Calculated properties

We ran PET-OMAD-S (machine-learned potential) on a sheet of WMoO6 (+1% biaxial strain in its plane) and found that its elastic strain energy is 2.345 meV per atom and its mean in-plane 2D stress (positive = tensile) is 2.036 N/m.